compound	case	method	remark	result
the reaction H2* → 2 H* on Ru(0001) precovered with 1.3 (EtCp) per nm²	1.59 nm² cell	harmonic transition-state theory on optB88-vdW//rev-vdW-DF2	the same calculation in rev-vdW-DF2 missed its lab check on clean surfaces' barriers; an adsorbed state may be short-lived	log10 of the forward rate constant in s⁻¹ (200 °C) 13.0; log10 of the forward rate constant in s⁻¹ (300 °C) 13.1; log10 of the forward rate constant in s⁻¹ (400 °C) 13.1
reaction SiC* → C* + Si* on Si-terminated tetragonal MoSi2(112)	-	harmonic transition-state theory on RPBE//rev-vdW-DF2	the surface itself rearranges	log10 of the forward rate constant in s⁻¹ (200 °C) 1.2; log10 of the forward rate constant in s⁻¹ (300 °C) 3.2; log10 of the forward rate constant in s⁻¹ (400 °C) 4.7; log10 of the backward rate constant in s⁻¹ (300 °C, per site at unit coverages) 9.2
the reaction Mo((CH3)3CN)(N(CH3)2)* → Mo(N(CH3)2)* + (CH3)3CN* on Mo(110)	-	harmonic transition-state theory on optB88-vdW//rev-vdW-DF2	the same calculation in rev-vdW-DF2 missed its lab check on barriers; no saddle was found on the path	log10 of the forward rate constant in s⁻¹ (200 °C) 12.1; log10 of the forward rate constant in s⁻¹ (300 °C) 12.4; log10 of the forward rate constant in s⁻¹ (400 °C) 12.7; log10 of the backward rate constant in s⁻¹ (300 °C, per site at unit coverages) 10.9
the reaction SiBr2Cl* → SiBr2* + Cl* on Si-terminated TiSi(210) (axes b < c < a)	-	harmonic transition-state theory on rev-vdW-DF2	this method missed its lab check on barriers	log10 of the forward rate constant in s⁻¹ (200 °C) 10.7; log10 of the forward rate constant in s⁻¹ (300 °C) 11.0; log10 of the forward rate constant in s⁻¹ (400 °C) 11.3; log10 of the backward rate constant in s⁻¹ (300 °C, per site at unit coverages) 9.1
reaction N2H4* → 2 NH2* on Ir(111) precovered with 1.2 (MeCp) per nm²	surface cell area 1.61 nm²	harmonic transition-state theory on optB88-vdW//rev-vdW-DF2	the same calculation in rev-vdW-DF2 missed its lab check on clean surfaces' barriers	log10 of the forward rate constant in s⁻¹ (200 °C) 9.6; log10 of the forward rate constant in s⁻¹ (300 °C) 10.0; log10 of the forward rate constant in s⁻¹ (400 °C) 10.3; log10 of the backward rate constant in s⁻¹ (300 °C, per site at unit coverages) 1.3
the reaction Ru(Me-amd)2* → Ru(Me-amd)* + Me-amd* on Ru/Si-terminated CsCl-type RuSi(110)	Me-amd: N,N'-dimethylacetamidinate	harmonic transition-state theory on RPBE//rev-vdW-DF2	the barrier may be far too high, as the path may not begin at the reactant's lowest pose	log10 of the forward rate constant in s⁻¹ (200 °C) 7.6; log10 of the forward rate constant in s⁻¹ (300 °C) 8.8; log10 of the forward rate constant in s⁻¹ (400 °C) 9.6; log10 of the backward rate constant in s⁻¹ (300 °C, per site at unit coverages) 6.3
surface reaction Al(N(CH₃)₂)3I(ads) → Al(N(CH₃)₂)3(ads) + I(ads) on Al₃Ta(110) with Al termination	-	harmonic transition-state theory on r²SCAN+rVV10//rev-vdW-DF2	the same calculation in rev-vdW-DF2 missed its lab check on barriers	log10 of the forward rate constant in s⁻¹ (200 °C) 6.8; log10 of the forward rate constant in s⁻¹ (300 °C) 7.9; log10 of the forward rate constant in s⁻¹ (400 °C) 8.8; log10 of the backward rate constant in s⁻¹ (300 °C, per site at unit coverages) 1.2
surface reaction COH(ads) → OH(ads) + C(ads) on the Si/Ti-terminated (131) face of C54-TiSi₂ (lattice parameters a < b < c)	-	harmonic transition-state theory on rev-vdW-DF2	this method missed its lab check on barriers; the surface itself rearranges	log10 of the forward rate constant in s⁻¹ (200 °C) 10.2; log10 of the forward rate constant in s⁻¹ (300 °C) 10.8; log10 of the forward rate constant in s⁻¹ (400 °C) 11.2; log10 of the backward rate constant in s⁻¹ (300 °C, per site at unit coverages) -2.5
the reaction AlH2* → AlH* + H* on Al-terminated Al3Ti(110)	-	harmonic transition-state theory on RPBE//rev-vdW-DF2	-	log10 of the forward rate constant in s⁻¹ (200 °C) 9.6; log10 of the forward rate constant in s⁻¹ (300 °C) 10.2; log10 of the forward rate constant in s⁻¹ (400 °C) 10.7; log10 of the backward rate constant in s⁻¹ (300 °C, per site at unit coverages) 11.0
reaction H2* → 2 H* on Al-terminated RuAl(100) precovered with 14.9 F per nm²	surface cell area 1.07 nm²	harmonic transition-state theory on rev-vdW-DF2	this method missed its lab check on clean surfaces' barriers; the surface itself rearranges	log10 of the forward rate constant in s⁻¹ (200 °C) -6.4; log10 of the forward rate constant in s⁻¹ (300 °C) -3.7; log10 of the forward rate constant in s⁻¹ (400 °C) -1.7; log10 of the backward rate constant in s⁻¹ (300 °C, per site at unit coverages) -7.0; log10 of the reaction probability per collision from the gas (300 °C, if the layer doesn't block it) -15.6
reaction IrCp(CO)2* → IrCp(CO)* + CO* on Si-terminated IrSi(011) (axes b < a < c)	-	harmonic transition-state theory on r²SCAN+rVV10//rev-vdW-DF2	the same calculation in rev-vdW-DF2 missed its lab check on barriers	log10 of the forward rate constant in s⁻¹ (200 °C) 10.5; log10 of the forward rate constant in s⁻¹ (300 °C) 11.0; log10 of the forward rate constant in s⁻¹ (400 °C) 11.4; log10 of the backward rate constant in s⁻¹ (300 °C, per site at unit coverages) 9.3; log10 of the reaction probability per collision from the gas (300 °C) 0.0
surface reaction CH₂CCH₂* → CH₂CCH* + H* on the Si-terminated MnP-type RhSi(011) surface (axes b < a < c)	-	harmonic transition-state theory on RPBE//rev-vdW-DF2	-	log10 of the forward rate constant in s⁻¹ (200 °C) 1.8; log10 of the forward rate constant in s⁻¹ (300 °C) 3.9; log10 of the forward rate constant in s⁻¹ (400 °C) 5.3; log10 of the backward rate constant in s⁻¹ (300 °C, per site at unit coverages) 7.0; log10 of the reaction probability per collision from the gas (300 °C) -6.7
MoO(NH₂)Cl* dissociation to MoO(NH)Cl* and H* on the Mo/N termination of β-Mo₂N(001)	-	harmonic transition-state theory on optB88-vdW//rev-vdW-DF2	the same calculation in rev-vdW-DF2 missed its lab check on barriers	log10 of the forward rate constant in s⁻¹ (200 °C) 0.2; log10 of the forward rate constant in s⁻¹ (300 °C) 2.5; log10 of the forward rate constant in s⁻¹ (400 °C) 4.1; log10 of the backward rate constant in s⁻¹ (300 °C, per site at unit coverages) 2.6
decomposition of adsorbed BC to B and C adatoms on the Rh(111) facet	-	harmonic transition-state theory on RPBE//rev-vdW-DF2	-	log10 of the forward rate constant in s⁻¹ (200 °C) 3.8; log10 of the forward rate constant in s⁻¹ (300 °C) 5.4; log10 of the forward rate constant in s⁻¹ (400 °C) 6.6; log10 of the backward rate constant in s⁻¹ (300 °C, per site at unit coverages) 3.7
elementary step TiI₄* + H* → TiI₃* + HI* on N/Ti-terminated TiN(100)	-	harmonic transition-state theory on RPBE//rev-vdW-DF2	an adsorbed state has a lower form, perhaps behind a barrier; a lower path, on which other bonds change too, may exist; DFT didn't follow the whole path	log10 of the forward rate constant in s⁻¹ (200 °C, per site at unit coverages) 5.0; log10 of the forward rate constant in s⁻¹ (300 °C, per site at unit coverages) 6.2; log10 of the forward rate constant in s⁻¹ (400 °C, per site at unit coverages) 7.0
formation of surface-bound CHCHCHCHCCH from adsorbed cyclo[C(CH)CHCHCHCH] on the Si termination of PtSi(011) (lattice constants b < a < c)	-	harmonic transition-state theory on rev-vdW-DF2	this method missed its lab check on barriers	log10 of the forward rate constant in s⁻¹ (200 °C) -3.8; log10 of the forward rate constant in s⁻¹ (300 °C) -0.7; log10 of the forward rate constant in s⁻¹ (400 °C) 1.5; log10 of the backward rate constant in s⁻¹ (300 °C) 2.4